First-principles data

At the PBE level, Ge at the Al position (site 2 of 4) in Al7P3As4 (space group C2) (sublattice concentration 1/14) shows a substitutional energy of 1.9 eV.
According to PBE, Ge substituting for In in InAl2GaO6 (space group R3) (1 in 4) has a substitutional energy of 1.5 eV.
According to PBE+D3, Ag substituting for Ge in Si2GeO6 (space group C2) (1 in 4) (remark: doubtful: it includes the strain energy of another functional's geometry) has a substitutional energy of 8.2 eV.
At the PBE level, Sn at the Cr position in fluorite-type CrH2 (sublattice concentration 1/8) (remark: not the ground state) shows a substitutional energy of 2.7 eV.
According to WC, C at the N position (next to 3 Sn and 1 Zr) in Zr3Sn3N8 (space group R-3m) (sublattice concentration 1/16) (remark: doubtful: it includes the strain energy of another functional's geometry) has a substitutional energy of 3.8 eV.
According to r2SCAN, Bi at the Sn position (site 1 of 2) in Sn2Si4CGe5 (space group P1) (sublattice concentration 1/4) (remark: doubtful: it includes the strain energy of another functional's geometry) has a substitutional energy of 1.0 eV.
At the PBEsol level, Ca substituting for Sc in ScNi2 (space group Fd-3m) (1 in 8) shows a substitutional energy of 1.3 eV.
According to PBE, Ti at the Y position in YSc2N3 (space group Pmmm) (sublattice concentration 1/4) (remark: doubtful: it includes the strain energy of another functional's geometry) has a substitutional energy of -0.5 eV.